DFT results

When SmB2C2 (P4/mbm) is calculated with r2SCAN meta-GGA, the ħω_p,a is 5.2 eV and the plasma frequency ω_p along c is 5.1 eV.

We ran HSE06 + SOC on electrons in Rb2ZnI4 (P21/m) and found that its maximum power factor divided by relaxation time at 300 K is 3.5 ×10¹⁰ W/(m K² s), its maximum power factor divided by relaxation time at 600 K is 9.9 ×10¹⁰ W/(m K² s) and its maximum power factor divided by relaxation time at 900 K is 16 ×10¹⁰ W/(m K² s).

When tetragonal Cd₄TeSeS₂ (I4̄2m, tetragonal) (at T = 300 K) is calculated with r2SCAN+rVV10, the lattice thermal conductivity along the a axis within a single 100 nm grain is 2.3 W/mK, the intragranular κ_lat along the b axis (grain size 100 nm) is 2.3 W/mK and the intragranular κ_lat along the c axis (grain size 100 nm) is 1.8 W/mK.

We ran r2SCAN and r2SCAN+rVV10 on ε-indium(II) selenide and found that its maximum Pockels coefficient r_max is 3.17 pm/V, its max. electro-optic FOM (n³r) is 63.0 pm/V and its maximum n³r/ε with ε along the applied field is 5.88 pm/V.

When rhombohedral cerous formate (Ce(HCO₂)₃) (R3m, rhombohedral) is calculated with HSE06 hybrid DFT, the clamped-ion dielectric permittivity ε(∞) is 2.86, the refractive index (RI) is 1.69, the optical birefringence is 0.015, the reflectivity below the band gap is 0.066 and the α_el is 12.4 Å³ per formula unit.

We ran r2SCAN meta-GGA on tetragonal YB₂C₂ (P4/mbm, tetragonal) and found that its yttrium phonon band centre is 161 cm^-1, its boron phonon band centre is 712 cm^-1 and its carbon phonon band centre is 690 cm^-1.

When monoclinic In₃TlS₅ (C2/m, monoclinic) is calculated with r2SCAN meta-GGA, the nearest-neighbour bond length d(In–S) is 2.48 angstrom and the nearest-neighbour bond length d(Tl–S) is 3.15 angstrom.

We ran r2SCAN meta-GGA on Na2BeF4 (P21/c) and found that its frequency of the strongest IR mode is 775 cm^-1, its infrared intensity I_IR of the strongest IR-active phonon is 393 km/mol, its total integrated IR intensity is 1750 km/mol and its highest polar LO phonon frequency is 948 cm^-1.

We ran r2SCAN + SOC on holes in La2O3 (R-3c) and found that its maximum power factor divided by relaxation time at 300 K is 36 ×10¹⁰ W/(m K² s), its maximum power factor divided by relaxation time at 600 K is 48 ×10¹⁰ W/(m K² s) and its maximum power factor divided by relaxation time at 900 K is 48 ×10¹⁰ W/(m K² s).

When trigonal MgBi₄Te₇ (P3̄m1, trigonal) is calculated with r2SCAN+rVV10, the formation energy per atom is -0.39 eV per atom.

When double perovskite TiNiLa₂O₆ is calculated with r2SCAN+U and HSE06, the ε(0) is 29.0.

We ran r2SCAN + SOC on mobile electrons in tetragonal Bi₂Sr₄O (I4/mmm, tetragonal) (remark: The undoped crystal's own electrons and holes change the coefficient by 10 μV/K or more up to 10¹⁸ per cm³ at 900 K, and the second set's often at heavier doping and lower temperature too. Those values hang on the gap, and on giving electrons and holes the same relaxation time. r2SCAN usually makes a gap too narrow. HSE06 gives these bands a gap of 0.86 eV) and found that its thermopower at 300 K for a doping level of 1e+18 cm⁻³ is -332 μV K⁻¹, its thermopower at 300 K for a doping level of 1e+19 cm⁻³ is -152 μV K⁻¹ and its thermopower at 300 K for a doping level of 1e+20 cm⁻³ is -51 μV K⁻¹.

When AgNiCoF6 (C2/c) is calculated with r2SCAN+U and HSE06, the clamped-ion dielectric permittivity ε(∞) is 2.97, the ε_0 − ε_∞ is 3.61, the refractive index (RI) is 1.72, the optical birefringence is 0.063, the reflectivity below the band gap is 0.071 and the α_el is 11.3 Å³ per formula unit.

We ran r2SCAN meta-GGA on tetragonal AlGaP₂ (P4̄m2, tetragonal) (remark: signs depend on the cell's orientation) and found that its ionic contribution to the Pockels coefficient r13 is -0.45 pm/V and its ionic contribution to the Pockels coefficient r51 is -0.53 pm/V.

We ran r2SCAN meta-GGA on MgZn4O5 (P3m1) (remark: without LO-TO splitting) and found that its highest phonon wavenumber at q = 0 (without LO–TO splitting) is 646 cm^-1.

When rhombohedral InP₂S₆ (R3, rhombohedral) (at T = 300 K) is calculated with r2SCAN+rVV10, the force from third-order IFCs as % of that from second-order IFCs at classical thermal displacements is 19, the four-phonon share of heat-carrying phonon scattering in per cent is 7 and the 100 × κ_C/(κ_P + κ_C) is 3.

We ran HSE06 + SOC on mobile electrons in tetragonal AlGaCu₂S₄ (I4̄, tetragonal) and found that its thermopower at 300 K for a doping level of 1e+18 cm⁻³ is -307 μV K⁻¹, its thermopower at 300 K for a doping level of 1e+19 cm⁻³ is -131 μV K⁻¹ and its thermopower at 300 K for a doping level of 1e+20 cm⁻³ is -35 μV K⁻¹.

When the Fe 2p XPS peak of cubic FeRu₂Si (Fm3̄m, cubic) (reference: LaFePO, in space group 129) is calculated with r2SCAN meta-GGA, the Fermi-referenced E_B is 708.07 eV, the chemical shift of the core level is 1.27 eV, the initial-state contribution to the binding energy shift is 0.98 eV and the core-level shift due to final-state effects is 0.29 eV.

We ran r2SCAN meta-GGA on monoclinic MoCa₂O₅ (C2, monoclinic) (at T = 600 K) and found that its phonon frequency below which 50% of the heat is carried for a grain size of 100 nm is 76 cm^-1 and its phonon frequency below which 90% of the heat is carried for a grain size of 100 nm is 607 cm^-1.

We ran r2SCAN meta-GGA on monoclinic lithium rubidium sulphate (RbLiSO₄) (P2₁/c, monoclinic) and found that its one-dimensional rms displacement of Rb atoms at 0 K is 0.054 angstrom, its one-dimensional rms displacement of Li atoms at 0 K is 0.082 angstrom, its one-dimensional rms displacement of S atoms at 0 K is 0.047 angstrom and its one-dimensional rms displacement of O atoms at 0 K is 0.072 angstrom.

When orthorhombic IrFe₂ (Cmcm, orthorhombic) is calculated with DFT (PBEsol), the electron-phonon resistivity at 300 K is 19.0 μΩ·cm.

We ran r2SCAN meta-GGA on monoclinic Ta₂La₂O₇F₂ (C2/m, monoclinic) (at T = 600 K) and found that its phonon frequency below which 50% of the heat is carried for a grain size of 100 nm is 78 cm^-1 and its phonon frequency below which 90% of the heat is carried for a grain size of 100 nm is 380 cm^-1.

We ran r2SCAN meta-GGA on orthorhombic InLa₂SbO₇ (Imma, orthorhombic) (at T = 300 K) and found that its lattice thermal conductivity (κ_l) along [100] is 4.1 W/mK, its b-direction phonon thermal conductivity k_ph is 5.2 W/mK and its κ_L along c is 4.7 W/mK.

When triclinic InPtF₆ (P1̄, triclinic) is calculated with r2SCAN meta-GGA, the one-dimensional rms displacement of Pt atoms at 0 K is 0.032 angstrom, the one-dimensional rms displacement of In atoms at 0 K is 0.037 angstrom and the one-dimensional rms displacement of F atoms at 0 K is 0.067 angstrom.

We ran r2SCAN and r2SCAN+rVV10 on monoclinic ZnCdSe₂ (Cm, monoclinic) (remark: signs depend on the cell's orientation) and found that its electronic contribution to the Pockels coefficient r11 is -2.76 pm/V, its electronic contribution to the Pockels coefficient r42 is 2.15 pm/V, its electronic contribution to the Pockels coefficient r23 is 2.18 pm/V, its electronic contribution to the Pockels coefficient r31 is 1.65 pm/V, its electronic contribution to the Pockels coefficient r53 is 1.68 pm/V and its electronic contribution to the Pockels coefficient r33 is -1.45 pm/V.

When tetragonal Eu₂SiO₃Cl₂ (I4/m, tetragonal) (at T = 300 K) is calculated with r2SCAN meta-GGA, the frequency below which phonons contribute 50% of κ_L is 31 cm^-1 and the frequency below which phonons contribute 90% of κ_L is 118 cm^-1.

When the O 1s XPS peak of O1-nickel(IV) oxide (P3̄m1, trigonal) is calculated with HSE06 hybrid DFT, the binding energy below the valence band edge is 526.83 eV.

We ran r2SCAN and r2SCAN+rVV10 on tetragonal ZnCd₃Te₄ (I4̄2m, tetragonal) and found that its clamped-ion dielectric permittivity ε(∞) is 7.60, its ε_0 − ε_∞ is 2.90, its refractive index (RI) is 2.76, its optical birefringence is 0.009, its reflectivity below the band gap is 0.219 and its α_el is 43.1 Å³ per formula unit.

When eta-Sn₄Au (Ccce, orthorhombic) is calculated with r2SCAN meta-GGA, the energy below which phonons contribute half of the electrical resistivity at 77 K is 5.9 meV.

When hexagonal cobaltous oxide is calculated with r2SCAN+U and HSE06 (remark: signs depend on the cell's orientation), the piezoelectric stress coefficient e15 is -0.27 C/m², the piezoelectric stress coefficient e31 is -0.35 C/m² and the piezoelectric stress coefficient e33 is 0.77 C/m².

When potassium sodalite (Al₃K₄Si₃O₁₂Cl) (at T = 300 K) is calculated with r2SCAN meta-GGA, the phonon frequency below which 50% of the heat is carried for a grain size of 100 nm is 80 cm^-1 and the phonon frequency below which 90% of the heat is carried for a grain size of 100 nm is 457 cm^-1.

We ran r2SCAN+U on Mg3Mn2O8 (Cmce) (at 600 K) and found that its κ_L is 4.5 W/mK, its lattice thermal conductivity κ_l in the absence of isotopic disorder is 4.5 W/mK, its lattice thermal conductivity at a grain size of 100 nm is 3.6 W/mK, its phonon thermal diffusivity D_ph is 1.3 mm²/s, its C_V per unit volume is 3.50 MJ/(m³ K) and its anharmonic phonon linewidth as a percentage of phonon frequency (weighted by heat capacity) is 3.8.